{"formula": "ZnMo₂O₇", "sg": "P2₁", "xc": "DFT (r2SCAN)", "distance to the next valence band [eV]": 0.03}
{"formula": "HfMoGa₆", "sg": "P4/mmm", "xc": "DFT (r2SCAN)", "states at the Fermi level [per eV per atom]": 0.35}
{"formula": "Tm₂Te₃", "sg": "Fddd", "xc": "r2SCAN+rVV10", "electron mass (along a) [m_e]": 0.30, "electron mass (along c) [m_e]": 0.31, "electron mass (along b) [m_e]": 0.34}
{"formula": "Y₂Si₄CN₆", "sg": "P2₁/c", "xc": "DFT (r2SCAN)", "electron density of states mass [m_e]": 2.0, "effective density of conduction states at 300 K [per cm³]": 7e+19, "distance to the next conduction band [eV]": 0.00, "hole mass [m_e]": 2.6, "hole density of states mass [m_e]": 4.9, "effective density of valence states at 300 K [per cm³]": 2.7e+20}
{"formula": "RbK₂Mg₂F₇", "sg": "I4/mmm", "xc": "DFT (r2SCAN)", "field gradient Vzz (Rb) [×10²¹ V/m²]": 0.47, "field gradient's asymmetry (Rb)": 0.00, "quadrupole coupling size (Rb) [MHz]": 1.53, "highest NQR line (Rb) [MHz]": 0.764, "field gradient Vzz (K) [×10²¹ V/m²]": -0.86, "field gradient's asymmetry (K)": 0.00}
{"formula": "Cs2Si2S5", "sg": "C2/c", "xc": "r2SCAN+rVV10", "electrons per atom (filled shells, Cs 5p)": 6.0, "band centre from the valence band top (filled shells, Cs 5p) [eV]": -7.26, "electrons per atom (filled shells, Si 3p)": 2.2, "electrons per atom (filled shells, S 3p)": 4.8, "band centre from the valence band top (filled shells, S 3p) [eV]": -1.94}
{"formula": "Zr₅O₂N₅", "sg": "C2/m", "xc": "DFT (r2SCAN)", "elastic constant (C44) [GPa]": 65.5, "elastic constant (C55) [GPa]": 134, "elastic constant (C66) [GPa]": 167, "elastic constant (C15) [GPa]": -24.1, "elastic constant (C25) [GPa]": -7.6, "elastic constant (C35) [GPa]": 0.7}
{"formula": "CaEu₂Ag₃Pb₃", "sg": "P6̄m2", "xc": "DFT (r2SCAN)", "sizes of spin moments (with spin-orbit coupling, Eu) [μB]": 6.82}
{"formula": "FeCo₆Pt", "sg": "C2/m", "xc": "DFT (r2SCAN)", "states at Fermi level with spin-orbit coupling [per eV per atom]": 0.80, "cohesive energy with spin-orbit coupling [eV/atom]": 4.71}
{"formula": "Ba₂Pd₂Zn₃", "sg": "C2/m", "xc": "DFT (r2SCAN)", "resistivity times mean free path along worst axis [×10⁻¹⁶ Ω m²]": 26.8}
{"formula": "MnCr₂Te₄", "sg": "Fd3̄m", "xc": "r2SCAN+rVV10", "elastic constant (C11) [GPa]": 80.3, "elastic constant (C12) [GPa]": 46.8, "elastic constant (C44) [GPa]": 25.7}
{"formula": "MgZrCuAu", "sg": "F4̄3m", "xc": "DFT (r2SCAN)", "elastic constant (C11) [GPa]": 153, "elastic constant (C12) [GPa]": 102, "elastic constant (C44) [GPa]": 63.1}